TaTi3V2Cu2 [Pmm2] | r2SCAN+D3(BJ) | mean density of states in a window of roughly ±0.4 eV centred on E_F 0.916 states/eV per atom | mixing enthalpy with respect to P42/mmc Ti2VCu and P42/mmc Ta2VCu -12.60 meV per atom
SrCaPt3Cu [R3m] | HSE06 hybrid DFT | mean density of states in a window of roughly ±0.4 eV centred on E_F 0.377 states/eV per atom | mixing enthalpy with respect to R-3m Ca2Pt3Cu and R-3m Sr2Pt3Cu 8.610 meV per atom
α-zirconium monosilicide | TM | mean density of states in a window of roughly ±0.4 eV centred on E_F 0.319 states/eV per atom
MnRu2Bi [Immm, #71] | HSE12s | mean density of states in a window of roughly ±0.4 eV centred on E_F 0.322 states/eV per atom | degree of spin polarisation around E_F 40.32 % | highest spin magnetic moment among all atomic sites 4.407 Bohr magnetons
Co3Ni [P-6m2, #187] | r2SCAN+rVV10 | mean density of states in a window of roughly ±0.4 eV centred on E_F 0.789 states/eV per atom | degree of spin polarisation around E_F -66.55 % | highest spin magnetic moment among all atomic sites 1.880 Bohr magnetons
Zr2Co3Al [R-3m, #166] | r2SCAN meta-GGA | mean density of states in a window of roughly ±0.4 eV centred on E_F 0.950 states/eV per atom
Sc2Ni5RhB4 [Cmmm, #65] | HSE06 hybrid DFT | mean density of states in a window of roughly ±0.4 eV centred on E_F 0.342 states/eV per atom | G_H 120.2 GPa | polycrystalline Young's modulus (Hill) 305.1 GPa | ω_max(Γ) of the simulation cell 715.0 1/cm | polycrystalline Poisson's ratio ν (Hill average) 0.269 | longitudinal wave velocity of the polycrystalline aggregate 7.441 km s⁻¹
cobalt digermanide (CoGe2) [I4/mcm, #140] | SG4 | mean density of states in a window of roughly ±0.4 eV centred on E_F 0.449 states/eV per atom
Ta5Nb3Au2 [Amm2] | r2SCAN meta-GGA | mean density of states in a window of roughly ±0.4 eV centred on E_F 0.923 states/eV per atom | ω_max(Γ) of the simulation cell 210.5 1/cm | mixing enthalpy with respect to Fmmm Ta4Au and Fmmm Nb4Au -3.872 meV per atom
ZrAu4 [I4/m, #87] | HSE06 hybrid DFT | mean density of states in a window of roughly ±0.4 eV centred on E_F 0.315 states/eV per atom | ω_max(Γ) of the simulation cell 186.5 1/cm
V4PdPt [P2/m, #10] | DFT (PBEsol) | mean density of states in a window of roughly ±0.4 eV centred on E_F 1.025 states/eV per atom | ω_max(Γ) of the simulation cell 303.5 1/cm
TaTiMo10 [C2/m, #12] | MS0 | mean density of states in a window of roughly ±0.4 eV centred on E_F 0.485 states/eV per atom